HSE06 on r2SCAN geometries predicts that an O atom (bonded to 3 Ga; 3.33 Å from the defect) (the higher in coupling of 2 such) at an O vacancy (charge +2; the missing O was bonded to 3 Ga; nearest metals Ga at 1.7 Å, Ga at 2.0 Å, Ga at 2.8 Å, Ga at 3.3 Å and Ga at 3.3 Å) in amorphous Ga2O3 (remark: such values missed their lab check; a learned potential made the glass; includes a lasting rearrangement of the glass) has a ¹⁷O quadrupolar coupling constant C_Q of 6.86 MHz.

ωB97M-V/C-PCM//B3LYP-D4 gives Si-O scission by HOAc (aqueous, SiO2 modeled as the cluster SiF3-OSiH3) (1 M etchant, 3 more waters treated explicitly, associative channel) (remark: this method missed its lab check; the change with temperature is unreliable) a base-10 logarithm of the per-bond Eyring rate in s⁻¹ at 80 °C and an etchant concentration of 1 mol L⁻¹ of 2.8.

HISS gives the (Ga_{Hf} + V_{O}) complex in HfZrO4 (Pc) (on the O sublattice with 2 Hf and 1 Zr neighbours, average bond length 2.11 Å, total magnetization 1 μB for q = +2 and 0 μB for q = +1) (remark: such values missed their lab check) an E_em^vert (e⁻ capture, initial q = +2) of 3.84 eV.

RPBE//rev-vdW-DF2 gives the reaction Si2H6* → 2 SiH3* on Si-terminated C54-TiSi2(111) precovered with 5.9 I per nm² (supercell area of 1.36 nm²) (remark: the layer has a lower arrangement that the search missed; the saddle has no imaginary mode on a rigid slab; the surface itself rearranges; the layer rearranges into a higher form than its reference, and a lower one may exist; the reactant is unbound in this method, so this means little) an activation energy (E_a) relative to the adsorbed reactant state of 1.98 eV.

HSE06 on r2SCAN geometries gives an H atom (neighbours Ga at 1.61 Å (which has 4 O), Zn at 1.87 Å (4 O); nearest O at 2.43 and 2.46 Å) at an O vacancy with one H 2.5 Å away (charge -1; as H on metal; the missing O was bonded to 2 Ga and 2 Zn; the metals nearest to the vacant site are Zn at 1.6 Å, Ga at 2.1 Å, Ga at 2.2 Å, Zn at 2.4 Å and Ga at 3.6 Å) in a-GaZnO (Ga:Zn = 2:1) (remark: such values missed their lab check, which had only other elements; a learned potential made the glass; metals trap two of the electrons) a quadrupolar coupling C_Q(²H) of 0.080 MHz and an electric field gradient asymmetry parameter of 0.22.

r2SCAN+rVV10 predicts that the band of the C-O stretch of O bonded to C and two Mo (the higher in wavenumber of 2 such; one mode per cell) at the reacting site after the step CoCp(CO)2 → Co(C5H5)(CO)* + CO* on bare Mo(110) (1.1 nm² cell) (remark: such values missed their lab check in r2SCAN+rVV10; the product may have lower forms) has a harmonic frequency of 1370 cm^-1 and a harmonic frequency with H replaced by D of 1370 cm^-1.

LC-ωPBE-D3(BJ)/SMD//B3LYP-D4 predicts that the aqueous cleavage of the Sn-O bond of Sn(OH)3-OIn(OH)2(H2O) (a cluster model of an oxide of In, Ga, Zn or Sn, such as IGZO or ITO) by F⁻ (microsolvated by 3 extra waters, 1 mol/L etchant, metal binds the entering ligand first) (remark: this method missed its lab check; the change with temperature is unreliable; the metal has fewer neighbors than in many solids, so may react far more easily than its film; the metal may hold too few waters; ωB97M-V's barriers on metals are below measured ones; forms with a further bridge, which can be much lower, were left out) has a base-10 logarithm of the per-bond Eyring rate in s⁻¹ at 80 °C and an etchant concentration of 1 mol L⁻¹ of 4.6.

r²SCAN gives diffusion of the pair of substitutional B and a vacancy on Si sites along the coincidence interface of Si-terminated NiSi2(111) with O-terminated α-quartz SiO2(0001) (near-coincidence 7:4 cell, rotated through 19.1°, SiO2 layer under 2.4% and 2.4% in-plane strain) (remark: this method missed its lab check; an idealized interface; a lower path may exist) a ΔE_m ([-101]) of 2.70 eV, a ΔE_m ([1-21]) of 2.70 eV, a lowest-direction migration energy relative to bulk of 1.15 eV and a migration barrier in the easiest direction minus the bulk's, plus the segregation energy of 0.75 eV.

ωB97M-V with measured sublimation enthalpies predicts that the reaction 1/2 [NiCl2]2(g) + 1/3 B2H6(g) → Ni(s) + 2/3 BCl3(g) + H2(g) (remark: this method missed its lab check) has a 298 K reaction enthalpy of -1.52 eV.

DD-r2SCAN gives the (Zn_{Si} + F_{i}) complex in Si (energetically preferred configuration in each charge state) a P_min (q = 0), lowest principal value of the elastic dipole tensor P_ij (P > 0 for expansion) of 1.7 eV, a second-largest principal component of the elastic dipole tensor for charge state 0 (positive if the defect expands the lattice) of 9.7 eV and a largest principal value of the elastic dipole tensor in charge state 0 (positive for lattice expansion) of 16.1 eV.

HSE06 ΔSCF on r2SCAN+rVV10 geometries predicts that a C atom (in C3H9Si; bonded to 3 H and Si; one of 3 alike) of reacted SiMe3F (split into C3H9Si (on O) and F (on Zr)) on clean monoclinic ZrO2(-111) slab (adsorbed at an areal density of 0.75/nm²) (remark: not checked against measurements; other products may be lower) has a core-level C 1s binding-energy shift (relative to C bonded to 3 H and Si in gaseous SiMe3F) of -0.92 eV.

ωB97X-D3(BJ) gives gaseous LaCl3(thf)⁺ (doublet, cation of: trichloro(tetrahydrofuran)lanthanum) a maximum Hirshfeld N_α − N_β on one Cl atom of 0.51 and a Hirshfeld spin population on the tetrahydrofuran ligand of 0.00.

rev-vdW-DF2 gives the band of the Si-O stretch of O bonded to Hf and Si (mixed with the Si-O stretch of OH bonded to Si; one mode per cell) at the reacting site after the step O-Hf(OMe)3* → O-HfH(OMe)2* + H2C=O (earlier: Hf(OMe)4 monomer binds at O-H and loses OMe as MeOH) on (101)-oriented alpha-cristobalite SiO2 with 4.9 Q3 Si-OH surface sites per nm² (1.6 nm² surface cell) (remark: the product may have lower forms) an average length of the bonds undergoing the stretching vibration of 1.625 Å.

r2SCAN on r2SCAN+rVV10 geometries gives a surface O atom (bonded to Hf, and to Sb of the adsorbate; accepting an H bond from O; level with the adsorbate-free surface's top heavy atom) beside the adsorbed product of the step O-H* + Sb(NMe2)3 → O-Sb(NMe2)2* + HNMe2 on HfO2(-111) (monoclinic, hydroxylated, 2.3 terminal OH nm⁻² + 2.3 bridging OH nm⁻²) (adsorbed at an areal density of 0.76/nm²) (remark: the product may have lower forms) a Bader atomic charge q(O) in the electronic ground state of -1.26 e.

PBEsol + dilute-defect thermodynamics predicts that Al3Hf (I4/mmm) (off-stoichiometric, +0.2 at.% Al, Strukturbericht D0_22) (remark: the same calculation in r2SCAN missed its lab check on diffusion in compounds; a lower path may exist) has an effective E_a of diffusion by the divacancy mechanism at 300 °C, c direction, sum of formation and migration energies of 5.07 eV and a c-axis effective activation energy for diffusion mediated by Hf interstitials at 300 °C, E_f + E_m of 6.15 eV.

r2SCAN-D4//ωB97X-D3(BJ) gives the reactant adduct in the vapor-phase ligand-exchange step RhF6 + SiCl4 → RhClF5 + SiCl3F (spin-3/2 state) (remark: not checked against measurements) an enthalpy relative to the separated reactants at 298 K of 12.6 kJ/mol.

optB88-vdW//rev-vdW-DF2 predicts that the dissociation of adsorbed SiH2Cl2 into adsorbed SiH2Cl and Cl on PF3-precovered Ni/Si-terminated NiSi(111) (2.6 PF3/nm²) (supercell area of 1.16 nm²) (remark: the same calculation in rev-vdW-DF2 missed its lab check on clean surfaces' barriers; the saddle is mainly another motion than the bond's breaking) has an activation energy (E_a) relative to the adsorbed reactant state of 0.64 eV, an activation energy of the reverse reaction from the separately adsorbed products of 2.06 eV and a TS energy vs. gas-phase reactant of 0.15 eV.

optB88-vdW//rev-vdW-DF2 gives AlH(CH3)2* → AlH(CH3)* + CH3* on the (110) face of NiAl, Al/Ni-terminated, with 3.7 Cp nm⁻² preadsorbed (supercell area of 1.64 nm²) (remark: the same calculation in rev-vdW-DF2 missed its lab check on clean surfaces' barriers; the barrier may be far too high, as the path may not begin at the reactant's lowest pose) an activation energy of the reverse reaction from the separately adsorbed products of 0.38 eV.

r2SCAN ΔSCF on r2SCAN+rVV10 geometries predicts that a C atom (bonded to H and 2 C; one of 4 alike) of intact adsorbed ZrCp(NMe2)3 on clean (0001) surface of β-Si3N4 (adsorbed at an areal density of 0.67/nm²) (remark: its lab check passed, but had no case like this; the surface is metastable, as it has a lower form; partly dissociated, with a bond stretched by over 18%) has an E_B(C 1s) (adsorbate-free surface E_vac = 0, calibrated to one experimental line) of 289.04 eV.

RPBE//r2SCAN+rVV10 predicts that the reaction C2H2(g) → C2H2* (addition to dangling bonds; one C atom bonds to each site) at two top atoms that face each other across a trough (bare C and bare C) on diamond (110) (H-terminated apart from the reacting site) (1.07 nm² supercell) (remark: r2SCAN+rVV10 missed its lab check on barriers) has an E_a (relative to the adsorbed state) of 0.79 eV, an E_TS relative to separated reactants of 0.83 eV, a reverse barrier height E_b,rev of 4.55 eV and a ΔE‡_overall, largest rise from any state to a subsequent one of 0.83 eV.

PBEsol ΔSCF on r2SCAN geometries predicts that the (B_{Ga} + Be_{i}) complex in GaN (charge 0, atom: Be with 2 N at 1.64 to 1.66 Å, 1 B at 2.00 Å and 1 Ga at 2.09 Å, part of the defect) (remark: such values missed their lab check, which had only other elements) has a Be 1s XPS chemical shift vs. Be on the Ga site (q = -1) of 0.00 eV.

HSE06 on r2SCAN+rVV10 geometries predicts that polar o-HfO2 with 6.25% of the cations replaced by In and 1.56% of the O sites left vacant as compensation (polar-phase (111) in-plane lattice, ε_∥ = +2%, this phase in its lowest-energy epitaxial orientation, single quasirandom Hf30In2O63 supercell) (remark: not checked against measurements) has a highest occupied level relative to that of the polar Pca2_1 film, aligned at the anions of 0.00 eV and a conduction-band-minimum shift from the polar Pca21 film's value, anion-aligned of 0.00 eV.

HSE gives S on As's site next to interstitial H in zinc-blende GaAs (F-43m) (in its lowest form at each charge) a relaxation volume ΔV_rel of the 0 charge state of 3.0 Å^3, a formation energy sensitivity to equibiaxial tensile strain in the (001) plane for the defect with charge 0, ∂E_form/∂ε of -16 meV/%, a dE_f/dε for uniaxial stress ∥ [110] (ε > 0 in tension, q = 0, min. over orientations) of -20 meV/% and a strain derivative of the defect formation energy for uniaxial stress along [110] (tensile strain positive), charge state 0, maximum over defect orientations of 4 meV/%.

r²SCAN gives the Re_{Nb} defect in NbN (P-6m2) a q_Bader(Re) of 1.08 e, a magnetic moment on the Re atom of 0 μB, a relaxation volume of -2.3 Å^3 and a minimum Re-N distance of 2.19 Å.

r2SCAN on HSE06 geometries predicts that the Cr_{Ge} defect in tetragonal GeO2 (charge +1, spin 1/2, about D2h symmetry, nucleus: Ge with 6 O at 1.87 to 1.96 Å, 3.46 Å from the atom with the most spin, mean of 4 alike) (remark: the sign means little, as η is near 1) has an e²qQ/h of ⁷³Ge of -19.0 MHz.

PBE0-D3(BJ)/SMD//B3LYP-D4 with 12 explicit outer waters gives the reaction [Ge(H2O)4]²⁺ + C6H4O2²⁻ ⇌ [Ge(C6H4O2)(H2O)] + 3 H2O in aqueous solution (ligand, in any protonation state: catecholate) (remark: the same calculation in ωB97M-V/SMD missed its lab check; the method's mean absolute error on like measurements is 3.3 log units) a log₁₀ K_bind (25 °C) of 28.0.

r²SCAN gives an O atom (bonded to 1 Ga and 3 Zn; 3.61 Å from the defect) at interstitial H (charge +1; as a hydroxyl; nearest metals Zn at 2.4 Å, Zn at 2.5 Å, Zn at 2.6 Å, Zn at 2.8 Å and Zn at 2.8 Å) in a-GaZnO (Ga:Zn = 1:5) (remark: such values missed their lab check; a learned potential made the glass) a ¹⁷O quadrupolar coupling constant C_Q of -1.93 MHz and an electric field gradient asymmetry parameter of 0.32.

r2SCAN+rVV10 predicts that the reaction H2Se(g) → SeH* + H* (dissociative adsorption; SeH goes to the Ga atom and H to the P atom) at two bonded surface atoms (bare Ga and bare P) on clean GaP(110) (1.25 nm² cell) (remark: not checked against measurements) has a ΔE_ads of the pre-reaction complex (negative when bound) of -0.99 eV and a product energy relative to the isolated reactants of -1.41 eV.

r2SCAN on HSE06 geometries predicts that the (Sn_{Ge} + V_{Si}) complex in zincblende SiGe (an ordered alloy, charge +1, spin 1/2, about Cs symmetry, nucleus: Si with 4 Ge at 2.40 Å, 6.09 Å from the atom with the most spin, mean of 2 alike) (remark: sensitive to the k-mesh; the isotropic part lacks core polarization) has a Fermi-contact hyperfine coupling a for silicon-29 of -8.10 MHz and an anisotropic part b of the silicon-29 hyperfine interaction (where A∥ = a + 2b) of -1.87 MHz.

RPBE//rev-vdW-DF2 predicts that the reaction CoCp(CO)2* → Co(CO)2* + (Cp)* on Si-terminated CoSi2(111) precovered with 3.4 (Cp) per nm² (supercell area of 1.49 nm²) (remark: the barrier may be far too high, as the path may not begin at the reactant's lowest pose; the layer rearranges into a higher form than its reference, and a lower one may exist; the search may have missed a lower arrangement of the layer; DFT didn't follow the whole path; it binds differently on the clean surface; the clean surface's value is doubtful) has a transition-state energy relative to that on the clean surface, both referenced to the gas phase of 2.40 eV.

GGA-PBEsol gives polar orthorhombic (Pca21) ZrO2 with S on 3.12% of the anion sites (Zr32O62S2 cell, zero applied stress, homogeneous P reversal with polar → spacer and spacer → polar layer transformation) (remark: the same calculation in r2SCAN+rVV10 missed its lab check; real films switch at far lower fields) a forward intrinsic coercive field (maximum-slope estimate from the switching path) of 12.1 MV/cm and an intrinsic coercive field from max. dE/dP along the path, backward switching of 8.1 MV/cm.

r2SCAN+rVV10 on rescaled rev-vdW-DF2 geometries gives near-surface N out-diffusion in Cu(110) (1.8 N/nm², subsurface (≤ 2.15 Å deep) → surface, most stable site of each) (remark: the same calculation in rev-vdW-DF2 missed its lab check; a host atom moved far off its site) an overall classical barrier height (ZPE excluded) of 0.02 eV.